Computed values

Within B3LYP-D4/C-PCM with 12 explicit outer waters, [La(HPO4)(H2O)7]⁺ dissolved in water (square antiprismatic, singlet, ligand bound by 1 phosphoryl O, protonated at phosphoryl O; ligand, in any protonation state: phosphate) is found to have an average La–O bond distance for coordinated phosphoryl groups of 2.479 Å, a La–water bond distance (avg.) of 2.655 Å, a hydrogen-bond number NHB (donor: solute, acceptor: outer waters) of 11 and a number of hydrogen bonds accepted from outer-sphere water molecules of 8.